DFT results

[PBEsol + Boltzmann transport with a constant relaxation time] Ti2Cd [I4/mmm], r2SCAN structure (remark: the same calculation in r2SCAN missed its lab check on Hall coefficients for a constant mean free path; a component's sign depends on the scattering that is assumed): normal Hall coefficient at 295 K (low field along a, negative for n-type conduction) = 7.82 ×10⁻¹⁰ m³/C, ordinary Hall resistivity per unit field ρH/B at 295 K for weak B along c (negative for electron-like conduction) = 1.78 ×10⁻¹⁰ m³/C, orientationally averaged weak-field ordinary Hall coefficient at 295 K = 5.81 ×10⁻¹⁰ m³/C
[HSE06] Ca2MgPt2 [Immm], r2SCAN structure, axes a < b < c: vF (Fermi-surface average) = 8.73 ×10⁵ m/s